According to r2SCAN+rVV10, Tl3AgU2Se6 in C2/m has a U spin moment magnitude (with SOC) of 1.87 μ_B and a total spin magnetic moment with spin-orbit coupling of 3.78 μB per formula unit.

At the r2SCAN+rVV10 level, Ca2 La1 S6 U1 in R3 shows a U spin moment magnitude (with SOC) of 1.10 μ_B.

According to r2SCAN, Bi1 Fe2 Y6 in Immm has an Y spin moment magnitude (with SOC) of 0.19 μ_B and a total spin magnetic moment with spin-orbit coupling of 1.90 μB per formula unit.

According to r2SCAN+rVV10, Cl6 Cu1 Os1 Tl1 in C2 has a Cu spin moment magnitude (with SOC) of 0.38 μ_B, an Os spin moment magnitude (with SOC) of 0.78 μ_B and a total spin magnetic moment with spin-orbit coupling of 1.88 μB per formula unit.

According to r2SCAN, jamesonite Pb<sub>4</sub>FeSb<sub>6</sub>S<sub>14</sub> has a Fe spin moment magnitude (with SOC) of 3.36 μ_B.

According to r2SCAN, Ir1 Nb1 Ni1 Rh1 in Pmmm has a Ni spin moment magnitude (with SOC) of 0.47 μ_B, a Rh spin moment magnitude (with SOC) of 0.22 μ_B, an Ir spin moment magnitude (with SOC) of 0.16 μ_B and a total spin magnetic moment with spin-orbit coupling of 0.67 μB per formula unit.

At the r2SCAN level, Cr2 Pt9 Rh1 in P4/mmm shows a Cr spin moment magnitude (with SOC) of 3.16 μ_B and a Rh spin moment magnitude (with SOC) of 0.89 μ_B.

According to r2SCAN, La1 Np2 O9 Rb3 in P-3m1 has a Np spin moment magnitude (with SOC) of 0.97 μ_B.

At the r2SCAN+U level, Br6 In2 Np1 in P2<sub>1</sub>/c shows a Np spin moment magnitude (with SOC) of 2.85 μ_B and a total spin magnetic moment with spin-orbit coupling of 2.88 μB per formula unit.

At the r2SCAN+rVV10 level, Pa1 Rb2 Te6 Y2 in C2/m shows a Pa spin moment magnitude (with SOC) of 0.96 μ_B and a total spin magnetic moment with spin-orbit coupling of 0.94 μB per formula unit.

According to r2SCAN, C1 Sn1 V2 in R-3m has a V spin moment magnitude (with SOC) of 0.78 μ_B.

According to r2SCAN, Ba1 Li2 S7 U2 in I4/mmm has a U spin moment magnitude (with SOC) of 1.07 μ_B.

According to r2SCAN+rVV10, H1 I2 Pu1 in R3m has a Pu spin moment magnitude (with SOC) of 4.24 μ_B.

According to r2SCAN+U+rVV10, CuSb2Xe2F16 in P21/c has a Cu spin moment magnitude (with SOC) of 0.81 μ_B and a total spin magnetic moment with spin-orbit coupling of 1.00 μB per formula unit.

According to r2SCAN+U, Sr3Ti2TaO9 in P-3m1 has a Ti spin moment magnitude (with SOC) of 0.27 μ_B.

At the r2SCAN level, Sc5Sn3 in I4/mcm shows a Sc spin moment magnitude (with SOC) of 0.48 μ_B and a total spin magnetic moment with spin-orbit coupling of 3.85 μB per formula unit.

At the r2SCAN level, As2 Co1 U1 in P4/nmm shows a U spin moment magnitude (with SOC) of 1.82 μ_B, a Co spin moment magnitude (with SOC) of 1.49 μ_B and a total spin magnetic moment with spin-orbit coupling of 0.45 μB per formula unit.

According to r2SCAN, cubic Laves phase CaIr<sub>2</sub> has an Ir spin moment magnitude (with SOC) of 0.10 μ_B and a total spin magnetic moment with spin-orbit coupling of 0.19 μB per formula unit.

According to r2SCAN+rVV10, Fe1 Ni2 Te6 in C2/m has a Fe spin moment magnitude (with SOC) of 1.71 μ_B.

At the r2SCAN+rVV10 level, Ce1 S4 Si1 Tl1 in P-1 shows a Ce spin moment magnitude (with SOC) of 0.98 μ_B.

At the r2SCAN+U level, K2 Np3 O14 Te2 in P-1 shows a Np spin moment magnitude (with SOC) of 0.75 μ_B and a total spin magnetic moment with spin-orbit coupling of 0.91 μB per formula unit.

According to r2SCAN, Ca3 Mg1 N6 U2 in C2/m has a U spin moment magnitude (with SOC) of 0.77 μ_B.

According to r2SCAN, Co3 Sn2 Y1 in P6/mmm has a Co spin moment magnitude (with SOC) of 1.43 μ_B.

At the r2SCAN level, Fe1 Si1 Ta1 in Cmcm shows a Fe spin moment magnitude (with SOC) of 1.78 μ_B.

At the r2SCAN level, Sr2MgIr2 in Immm shows an Ir spin moment magnitude (with SOC) of 0.22 μ_B and a total spin magnetic moment with spin-orbit coupling of 0.42 μB per formula unit.

According to r2SCAN+rVV10, Eu1 Fr2 I6 Li1 in Fm-3m has a Eu spin moment magnitude (with SOC) of 6.45 μ_B and a total spin magnetic moment with spin-orbit coupling of 6.15 μB per formula unit.

At the r2SCAN level, Eu1 O12 P4 Tl2 in I-4 shows a Eu spin moment magnitude (with SOC) of 6.70 μ_B and a total spin magnetic moment with spin-orbit coupling of 6.93 μB per formula unit.

According to r2SCAN, NaPtF6 in P312 has a Pt spin moment magnitude (with SOC) of 0.20 μ_B.

At the r2SCAN level, Hf3Ti2Rh3 in P63/mcm shows a Ti spin moment magnitude (with SOC) of 0.36 μ_B.

According to r2SCAN, Li2 O4 Pu1 Rb2 in C2/m has a Pu spin moment magnitude (with SOC) of 3.37 μ_B.

According to r2SCAN, Ba2 Mn1 Np1 S6 in C2/m has a Mn spin moment magnitude (with SOC) of 3.88 μ_B, a Np spin moment magnitude (with SOC) of 2.01 μ_B and a total spin magnetic moment with spin-orbit coupling of 5.90 μB per formula unit.

According to r2SCAN, Ir9 Mn2 Ru1 in P4/mmm has a Mn spin moment magnitude (with SOC) of 3.47 μ_B.